rhombohedral Ru2Pt in R32, Ru_Pt^0 center, in the platinum-rich limit, using a cell of 24 atoms
functional: PBE
remark: doubtful: it includes the strain energy of another functional's geometry
defect formation energy: -0.48 eV

Rb4GeS4 in P-43m, neutral Ge vacancy, 36-atom cell, from the pure elements
functional: PBEsol
defect formation energy: 5.75 eV

monoclinic BiSb3Se3Te3 in Cm, Sb_Se^0 center (next to 3 Sb), pure-element reservoirs, 30-atom supercell
functional: PBEsol+D3(BJ)
remark: doubtful: it includes the strain energy of another functional's geometry
defect formation energy: 0.88 eV

SiGe5N8 in Cc, neutral N vacancy (site 5 of 8), 28-atom cell, from the pure elements
functional: LDA
remark: doubtful: it includes the strain energy of another functional's geometry
defect formation energy: 4.22 eV